Simulation summary

Crystal, Symmetry, Theory, Result
CaTiRh, P4/nmm, DFT (r2SCAN), unscreened free-carrier plasma energy ħω_p 2.87 eV; lowest bare plasma energy over all polarisations 1.80 eV; lowest plasmon excitation energy 11.23 eV; plasmonic FOM (−Re ε/Im ε) at 633 nm 0.09; solar absorptance αs (opaque) 50 %; visible light transmittance of a 10 nm film 37 %
C₂₀H₂₆N₄O₆, P1̄, r2SCAN+rVV10, average Bader volume of C 9.5 Å³; average Bader volume of H 5.2 Å³; average Bader volume of O 17.1 Å³; average Bader volume of N 13.0 Å³
WPd₂Pt₃, Cmmm, DFT (r2SCAN), ħω_p 4.06 eV; Fermi velocity vF (rms) 4.13 ×10⁵ m/s; resistivity–mean free path product (ρλ) 13.6 ×10⁻¹⁶ Ω m²; smallest principal plasma frequency 3.57 eV; Drude plasma energy (maximum over directions) 4.34 eV; ρλ product along the best axis 12.3 ×10⁻¹⁶ Ω m²
SrNbO3, R-3c, DFT (r2SCAN), electric field gradient Vzz at Sr 1.35 ×10²¹ V/m²; electric field gradient asymmetry η at the strontium nucleus 0.00; unsigned quadrupole coupling constant (QCC) of Sr 9.92 MHz; highest nuclear quadrupole resonance frequency of strontium 1.65 MHz; electric field gradient Vzz at Nb 0.35 ×10²¹ V/m²; electric field gradient asymmetry η at the niobium nucleus 0.00
WMo₁₅, Cmmm, DFT (r2SCAN), average Bader volume of W 16.9 Å³; average Bader volume of Mo 15.6 Å³
BaHf4Se8, R-3m, r2SCAN+rVV10, width of the energy range where the principal components of Re ε differ in sign 0.93 eV; interband ε2 averaged over 800–2500 nm 0.51
V₂FeGe, P2₁/m, DFT (r2SCAN), local magnetic moment on Fe 2.17 Bohr magnetons; local magnetic moment on Ge -0.03 Bohr magnetons
BaFe₄Sb₂O₁₂, I4/m, r2SCAN+U, mean net atomic charge of Ba from Bader analysis 1.70 e; mean net atomic charge of Fe from Bader analysis 1.94 e; mean net atomic charge of Sb from Bader analysis 3.06 e; mean net atomic charge of O from Bader analysis -1.30 e